{"formula": "IrV₃TiZr", "sg": "R3m, no. 160", "xc": "r2SCAN+rVV10", "density of electronic states g(E) within roughly 0.2 eV on either side of the Fermi level [states/eV per atom]": 0.492}
{"formula": "PdSi (palladium monosilicide)", "sg": "Pm3̄m, no. 221", "xc": "optB88-vdW", "density of electronic states g(E) within roughly 0.2 eV on either side of the Fermi level [states/eV per atom]": 0.404, "average v_F [10⁵ m/s]": 8.461, "total-energy difference E − E_Pnma [meV/atom]": 264.7}
{"formula": "CdMoN2", "sg": "P63mc", "case": "-1% uniaxial strain along [0001]", "xc": "hybrid DFT (HSE06)", "density of electronic states g(E) within roughly 0.2 eV on either side of the Fermi level [states/eV per atom]": 0.085}
{"formula": "NiPd₂RuSi₄", "sg": "Pm, no. 6", "case": "uniaxially strained by +1% along [010]", "xc": "DFT (PBEsol)", "density of electronic states g(E) within roughly 0.2 eV on either side of the Fermi level [states/eV per atom]": 0.245, "energy relative to the unstrained structure [meV/atom]": 0.577, "σ (uniaxial, tension positive) [GPa]": 1.168}
{"formula": "Ni₂IrV₂Si₄", "sg": "P3m1, no. 156", "case": "uniaxially strained by -1% along [0001]", "xc": "rMS-RPBEl", "density of electronic states g(E) within roughly 0.2 eV on either side of the Fermi level [states/eV per atom]": 0.442, "spin polarization P close to the Fermi level [%]": 21.51, "largest single-site spin moment (m_max) [μB]": 0.793}
{"formula": "W₃V₄", "sg": "I4/mmm, no. 139", "case": "[110]–[001] shear strain: +3.6%", "xc": "DFT (PBEsol)", "density of electronic states g(E) within roughly 0.2 eV on either side of the Fermi level [states/eV per atom]": 0.949, "energy relative to the unstrained structure [meV/atom]": 1.655, "stress in shear [GPa]": 1.500}
{"formula": "Ti₄Mg₂CN", "sg": "P3̄m1, no. 164", "case": "-3% axial strain along [0001] at fixed cross-section", "xc": "WC", "density of electronic states g(E) within roughly 0.2 eV on either side of the Fermi level [states/eV per atom]": 0.705}
{"formula": "Pt2CuAl", "sg": "Cmmm", "xc": "r2SCAN+D3(BJ)-ATM", "density of electronic states g(E) within roughly 0.2 eV on either side of the Fermi level [states/eV per atom]": 0.277, "average v_F [10⁵ m/s]": 8.080, "total-energy difference E − E_P4/mmm [meV/atom]": 39.89}